Computed values

[r2SCAN meta-GGA] Hf3W2 (R-3m): density of states within about 0.2 eV of the Fermi level = 0.686 states/eV per atom
[HISS] Zn2C (P63/mmc): density of states within about 0.2 eV of the Fermi level = 0.192 states/eV per atom, elastic constant C11 = 175.0 GPa, elastic constant C12 = -5.05 GPa, elastic constant C13 = 1.28 GPa, elastic constant C33 = 38.45 GPa, elastic constant C44 = -12.22 GPa
[DFT-LDA] Fe3AlNi2 (P3m1): density of states within about 0.2 eV of the Fermi level = 1.538 states/eV per atom, spin polarisation near the Fermi level = 1.56 %, largest spin moment on one atom = 2.384 μB
[DFT (PBEsol)] Au4Al3 (I4/mmm), applied [110]–[001] shear of +5.4%: density of states within about 0.2 eV of the Fermi level = 0.155 states/eV per atom, energy relative to the unstrained cell = 7.507 meV/atom, shear stress = 2.935 GPa
[vdW-DF3-opt2] CaLa2GeO (P4/mmm): density of states within about 0.2 eV of the Fermi level = 0.815 states/eV per atom
[DFT-LDA] LaGe (Pnma): density of states within about 0.2 eV of the Fermi level = 0.886 states/eV per atom
[r²SCAN+SOC] PdB3 (P-6m2): density of states within about 0.2 eV of the Fermi level = 0.300 states/eV per atom, mean Fermi velocity = 5.743 10⁵ m/s
[vdW-DF2] Ag2LaCu (F-43m): density of states within about 0.2 eV of the Fermi level = 0.605 states/eV per atom, mean Fermi velocity = 4.460 10⁵ m/s
[r2SCAN meta-GGA] HfMoSi (P-62m), on the lattice of TaMoSi: density of states within about 0.2 eV of the Fermi level = 0.871 states/eV per atom
[r2SCAN meta-GGA] Mg2Sc2Rh3 (R-3m): density of states within about 0.2 eV of the Fermi level = 0.419 states/eV per atom
[DFT-LDA] MgAuGaSe3 (Cm), in the MgAgGaSe3 lattice: density of states within about 0.2 eV of the Fermi level = 0.043 states/eV per atom
[r2SCAN meta-GGA] WPdCo (Cmcm): density of states within about 0.2 eV of the Fermi level = 0.727 states/eV per atom
[DFT-LDA] ordered In0.5Al0.5Bi (Pmmn), in the InAlSb2 lattice: density of states within about 0.2 eV of the Fermi level = 0.384 states/eV per atom
[HSE06 hybrid DFT] NiCu4Sn (F-43m), in the AuCu4Sn lattice: density of states within about 0.2 eV of the Fermi level = 0.483 states/eV per atom
[optB88-vdW] ZrCuAg2 (I-4m2), in the ZrAuAg2 lattice: density of states within about 0.2 eV of the Fermi level = 0.755 states/eV per atom, mean Fermi velocity = 3.695 10⁵ m/s
[HSE06 hybrid DFT] Ru2Rh (C2/c), on the lattice of Ru2Ni: density of states within about 0.2 eV of the Fermi level = 0.586 states/eV per atom